DFT results

When Ir migration by the vacancy mechanism in TaSi2 (P6222) (on Si's site, paired with a vacancy of Si, rich limits set by the pure elements or spontaneous vacancies, ignoring other compounds) is calculated with PBEsol on r²SCAN geometries (remark: the same calculation in r2SCAN missed its lab check; diffusion in real samples may be far faster), the activation energy of diffusion with equilibrium vacancies (Ta-rich) is 2.11 eV and the activation energy of diffusion with equilibrium vacancies (Si-rich) is 2.98 eV.
When Ge diffusion by exchange with a vacancy in tungsten carbide (P-6m2) (substitutional on the W site, paired with a W vacancy, chemical potentials limited by the elemental phases or spontaneous vacancy formation, competing compounds neglected) is calculated with r2SCAN meta-GGA (remark: this method missed its lab check; diffusion in real samples may be far faster), the activation energy of diffusion with equilibrium vacancies (W-rich) is 9.09 eV and the activation energy of diffusion with equilibrium vacancies (C-rich) is 8.63 eV.
When Cr diffusion by exchange with a vacancy in rhodium silicide (Pnma) (Rh-site species + V_Rh pair, cell setting b < a < c, chemical-potential range cut off by elemental precipitation or spontaneous vacancies, stability against other compounds not imposed) is calculated with RPBE on r²SCAN geometries (remark: the same calculation in r2SCAN missed its lab check; an upper bound; diffusion in real samples may be far faster), the activation energy of diffusion with equilibrium vacancies (Rh-rich) is 5.24 eV and the activation energy of diffusion with equilibrium vacancies (Si-rich) is 3.66 eV.
We ran RPBE on r²SCAN geometries on Ca diffusion by exchange with a vacancy in tungsten (Pm-3n) (occupying the W lattice site, associated with a missing W atom) (remark: the same calculation in r2SCAN missed its lab check on differences between solutes) and found that its activation energy of diffusion with equilibrium vacancies is 5.47 eV and its activation energy of diffusion at a fixed vacancy concentration is 2.00 eV.
When Sb diffusion by exchange with a vacancy in aluminum (Fm-3m) (occupying the Al lattice site, associated with a missing Al atom) is calculated with optB86b-vdW on r²SCAN geometries (remark: the same calculation in r2SCAN missed its lab check on differences between solutes), the activation energy of diffusion with equilibrium vacancies is 0.77 eV and the activation energy of diffusion at a fixed vacancy concentration is 0.25 eV.
When Ir diffusion by exchange with a vacancy in Ta2AlC (P6_3/mmc) (occupying the Al lattice site, associated with a missing Al atom) is calculated with RPBE on r²SCAN geometries (remark: the same calculation in r2SCAN missed its lab check; diffusion in real samples may be far faster), the activation energy of diffusion with equilibrium vacancies (against bulk Al) is 3.56 eV.
When Hf diffusion by exchange with a vacancy in zirconium carbide (Fm-3m) (substitutional on the Zr site, paired with a Zr vacancy, chemical potentials limited by the elemental phases or spontaneous vacancy formation, competing compounds neglected) is calculated with PBEsol on r²SCAN geometries (remark: the same calculation in r2SCAN missed its lab check; a lower resting form isn't counted; a lower path may be missing; diffusion in real samples may be far faster), the activation energy of diffusion with equilibrium vacancies (Zr-rich) is 12.37 eV and the activation energy of diffusion with equilibrium vacancies (C-rich) is 11.41 eV.
When Nb migration by the vacancy mechanism in WSi2 (I4/mmm) (on W's site, paired with a vacancy of W, rich limits set by the pure elements or spontaneous vacancies, ignoring other compounds) is calculated with RPBE on r²SCAN geometries (remark: the same calculation in r2SCAN missed its lab check; may not be converged with the cell's size; a structure wasn't relaxed in its final electronic state; an upper bound; diffusion in real samples may be far faster), the activation energy of diffusion with equilibrium vacancies (W-rich) is 9.33 eV and the activation energy of diffusion with equilibrium vacancies (Si-rich) is 8.42 eV.
When Rh diffusion by exchange with a vacancy in titanium monosilicide (Pnma) (substituting for Ti, with an Ti vacancy partner, cell setting b < c < a, rich conditions bounded by the elemental phases or by spontaneous vacancy formation, other compounds neglected) is calculated with r2SCAN meta-GGA (remark: this method missed its lab check; diffusion in real samples may be far faster), the activation energy of diffusion with equilibrium vacancies (Ti-rich) is 6.21 eV and the activation energy of diffusion with equilibrium vacancies (Si-rich) is 4.60 eV.
We ran optB86b-vdW on r²SCAN geometries on Os diffusion by exchange with a vacancy in niobium disilicide (P6_222) (substitutional on the Nb site, paired with a Nb vacancy, chemical potentials limited by the elemental phases or spontaneous vacancy formation, competing compounds neglected) (remark: the same calculation in r2SCAN missed its lab check; an upper bound; diffusion in real samples may be far faster) and found that its activation energy of diffusion with equilibrium vacancies (Nb-rich) is 8.29 eV and its activation energy of diffusion with equilibrium vacancies (Si-rich) is 6.69 eV.
When Al diffusion by exchange with a vacancy in zirconium disilicide (Cmcm) (replacing Si, paired with a vacancy on the Si sublattice, axis lengths c < a < b, element-rich limits from the pure elements or spontaneous vacancy formation, ignoring other compounds) is calculated with RPBE on r²SCAN geometries (remark: the same calculation in r2SCAN missed its lab check; diffusion in real samples may be far faster), the activation energy of diffusion with equilibrium vacancies (Zr-rich) is 1.23 eV and the activation energy of diffusion with equilibrium vacancies (Si-rich) is 2.06 eV.
We ran optB86b-vdW on r²SCAN geometries on Ga migration by the vacancy mechanism in Ti2N (P42/mnm) (on Ti's site, paired with a vacancy of Ti, rich limits set by the pure elements or spontaneous vacancies, ignoring other compounds) (remark: the same calculation in r2SCAN missed its lab check; diffusion in real samples may be far faster) and found that its activation energy of diffusion with equilibrium vacancies (Ti-rich) is 5.74 eV and its activation energy of diffusion with equilibrium vacancies (N-rich) is 3.56 eV.